DFT results

PET-MAD-S 1.6 (machine-learned potential) gives La<sub>3</sub>ZnIn<sub>2</sub> (#123) an atomic volume of 29 Å³ per atom.
DFT (r2SCAN) gives CaAl<sub>2</sub>S<sub>4</sub> (#97) an E<sub>form</sub> of -1.6 eV per atom.
hybrid DFT (HSE06) predicts that MoSi2-type Au<sub>2</sub>Al (#139) has an atomic volume of 16 Å³ per atom.
DFT (r2SCAN) gives YHfZn<sub>4</sub> (#123) (using the YHfCu<sub>4</sub> cell parameters) a calculated VBM–CBM gap of 0.0 eV.
DFT (PBEsol) gives HgZn3Se2Te2 (P3m1) (+1.5% uniaxial strain along [11-20]) an elastic strain energy of 0.886 meV atom⁻¹ and a uniaxial stress (tension positive) of 0.753 GPa.
DFT (r2SCAN) predicts that InGa5NPSb4 (Pmm2) has an average nearest-neighbor distance for gallium atoms of 2.203 Å.
PET-OMat-S (machine-learned potential) predicts that Cr<sub>2</sub>SiMoC<sub>4</sub> (#156) has an E<sub>form</sub> of 0.3 eV per atom.
DFT (r2SCAN) predicts that Lu<sub>4</sub>SnC<sub>2</sub>Bi (#187) has an E<sub>form</sub> of -0.8 eV per atom.
DFT (PBEsol) gives Ca<sub>2</sub>MgTe<sub>3</sub> (#63) (remark: doubtful) an electron effective mass m* of 0.54 m0.
hybrid DFT (HSE06) gives Cs<sub>2</sub>GeP<sub>2</sub> (#72) an atomic volume of 35 Å³ per atom.
DFT (r2SCAN) gives CsAu2F3 (Immm) an E<sub>form</sub> of -1.2 eV per atom.
HSEsol predicts that YRuAl (#189) has a calculated VBM–CBM gap of 0.0 eV.